{"compound": "Ta3Te4", "space_group": "C2/m", "method": "r²SCAN", "magnetic moment [μ_B/atom]": 0.00}
{"compound": "Cs2CeCl5", "space_group": "Pnma", "method": "r2SCAN+U", "magnetic moment [μ_B/atom]": 0.12}
{"compound": "Sc6O", "space_group": "P-31m", "method": "r²SCAN", "magnetic moment [μ_B/atom]": 0.00}
{"compound": "Co3Ni2Pt4", "space_group": "C2/m", "method": "r²SCAN", "magnetic moment [μ_B/atom]": 1.03}
{"compound": "YFe4B", "space_group": "P6/mmm", "method": "r²SCAN", "magnetic moment [μ_B/atom]": 1.40}
{"compound": "Gd2MoO6", "space_group": "I41/acd", "method": "r²SCAN", "magnetic moment [μ_B/atom]": 0.00}
{"compound": "Bi2NpMoO8", "space_group": "C2/m", "method": "r2SCAN+U", "magnetic moment [μ_B/atom]": 0.25}
{"compound": "Bi2CrPaO6", "space_group": "P1", "method": "r2SCAN+U", "magnetic moment [μ_B/atom]": 0.00}